compound & symmetry & system & method & remark & result & expt. \\
\hline
O2_S in free-standing monolayer 1T-HfS2 & - & - & dielectric-dependent range-separated hybrid r2SCAN & the same atoms are lower as another defect; such values missed their lab check & transition level ε(2+/0) measured from the VBM 0.38 eV; transition level ε(2+/0) measured down from the CBM 2.67 eV; absolute (+2/0) transition level (vacuum level = 0) -7.11 eV & - \\
wurtzite AlN & P63mc & interstitial B & G0W0 from r2SCAN + r2SCAN relaxation energies & a lower state may be missing; the host's gap may be too narrow; not converged with the cell's size; not checked against measurements & transition level ε(2+/+) measured from the VBM 2.60 eV; transition level ε(+/0) measured from the VBM 4.39 eV & - \\
3C-SiC & - & Pb_C center & DFT-HSE06 & spin-orbit coupling matters here, and is left out & transition level ε(3+/2+) measured from the VBM 0.36 eV; transition level ε(3+/2+) measured down from the CBM 1.87 eV; transition level ε(2+/+) measured from the VBM 0.66 eV; transition level ε(2+/+) measured down from the CBM 1.56 eV; transition level ε(+/0) measured from the VBM 1.10 eV; transition level ε(+/0) measured down from the CBM 1.13 eV & - \\
vacancy of B in free-standing monolayer h-BN & - & - & rev-vdW-DF2 & such values missed their lab check & transition level ε(0/-) measured from the VBM 1.30 eV; absolute (0/-1) transition level (vacuum level = 0) -4.67 eV; transition level ε(-/2-) measured from the VBM 5.10 eV; absolute (-1/-2) transition level (vacuum level = 0) -0.87 eV & - \\
sulfur vacancy in free-standing single-layer 2H-WS2 & - & - & r2SCAN+rVV10 with spin–orbit coupling & such values missed their lab check & transition level ε(0/-) measured from the VBM 1.58 eV; transition level ε(0/-) measured down from the CBM 0.13 eV; absolute (0/-1) transition level (vacuum level = 0) -4.14 eV & - \\
cubic diamond (C) & - & Hg_C center, in its lowest form at each charge & DD-r2SCAN & the spin is unsure & transition level ε(0/-) measured from the VBM 2.95 eV; linear pressure coefficient of ε(0/-1) − E_VBM 3 meV/GPa; pressure coefficient of the energy separation from the (0/-1) level up to the CBM 2 meV/GPa & - \\
c-BP & - & Zn_i center & r2SCAN with HSE06 band edges & a lower state may be missing & transition level ε(2+/+) measured from the VBM 1.56 eV; transition level ε(2+/+) measured down from the CBM 0.40 eV & - \\
ordered Hf0.5Zr0.5O2 & Pc & Co_Hf center, an ordered alloy, in its lowest form at each charge & DFT-HSE06 & not checked against measurements & transition level ε(-/2-) measured from the VBM 2.00 eV; linear pressure coefficient of ε(-1/-2) − E_VBM 22 meV/GPa; pressure coefficient of the energy separation from the (-1/-2) level up to the CBM -11 meV/GPa & - \\
an adatom of Co on free-standing monolayer 2H-MoTe2 & - & - & r2SCAN+rVV10 & the same atoms are lower as another defect; such values missed their lab check & transition level ε(+/0) measured from the VBM 0.53 eV; transition level ε(+/0) measured down from the CBM 0.65 eV; absolute (+1/0) transition level (vacuum level = 0) -4.55 eV; transition level ε(0/-) measured from the VBM 1.28 eV; transition level ε(0/-) measured down from the CBM -0.11 eV; absolute (0/-1) transition level (vacuum level = 0) -3.80 eV & - \\
Bi vacancy in freestanding monolayer BiOCl & - & - & DFT-HSE06 & such values missed their lab check & transition level ε(-/2-) measured from the VBM 1.74 eV; transition level ε(-/2-) measured down from the CBM 2.03 eV; absolute (-1/-2) transition level (vacuum level = 0) -6.44 eV & - \\
C-for-Se substitution in a freestanding monolayer of InSe & - & - & dielectric-dependent range-separated hybrid r2SCAN & the defect holds the carrier little better than the perfect sheet does; a lower state was found; a charge is only barely stable; such values missed their lab check & transition level ε(2+/+) measured from the VBM 0.30 eV; transition level ε(2+/+) measured down from the CBM 2.87 eV; absolute (+2/+1) transition level (vacuum level = 0) -6.64 eV & - \\
Si & - & Ag_Si center, net spin 1 μB at charge 0 and 2 μB at charge -1 & DFT-r2SCAN & the spin is unsure; this method missed its lab check & transition level ε(0/-) measured from the VBM 0.48 eV; transition level ε(0/-) measured down from the CBM 0.30 eV & Si (Fd-3m): defect level above the valence band 0.34 eV (for Ag, 300 K, acceptor), defect level below the conduction band 0.54 eV (single crystal, for Ag, acceptor) \\
zircon-type HfSiO4 & - & Ru_Hf center & G0W0 from r2SCAN + r2SCAN relaxation energies & less sure for a partly filled d or f shell; an unsure finite-size correction; the host's gap may be too narrow; not converged with the cell's size; not checked against measurements & transition level ε(2-/4-) measured from the VBM 6.65 eV & - \\
quartz (SiO2) & P3221 & Cu_Si center, net spin 3 μB at charge 0 and 2 μB at charge -1 & DFT-r2SCAN & this method missed its lab check & transition level ε(0/-) measured from the VBM 1.64 eV; transition level ε(0/-) measured down from the CBM 4.97 eV & - \\
cubic BAs & F-43m & La on B's site & DD-RSH-CAM & not converged with the cell's size; less sure for a partly filled d or f shell & transition level ε(+/0) measured from the VBM 0.35 eV; transition level ε(+/0) measured down from the CBM 1.45 eV & - \\
free-standing 1T-PtS2 monolayer with F at the S site & - & - & DFT-HSE06 & such values missed their lab check & transition level ε(+/0) measured from the VBM 1.18 eV; transition level ε(+/0) measured down from the CBM 1.51 eV; absolute (+1/0) transition level (vacuum level = 0) -5.84 eV; transition level ε(0/-) measured from the VBM 2.28 eV; transition level ε(0/-) measured down from the CBM 0.41 eV; absolute (0/-1) transition level (vacuum level = 0) -4.74 eV & - \\